DFT results

## In2Ga2Al3P7 [R3m]
DFT-PBEsol results
elastic constant C13: 42.84 GPa
elastic constant C33: 157.4 GPa
elastic constant C44: 37.44 GPa
Poisson's ratio (Hill average): 0.273
Vickers hardness (empirical estimate): 6.415 GPa
longitudinal speed of sound in a polycrystal: 6.109 km/s

## In5PAs2Sb2 [Imm2], +3.6% shear strain between [100] and [001]
SCAN0 results
remark: doubtful: the step to a band edge, which was taken from another method's bands, may not hold here
calculated band gap: 0.74 eV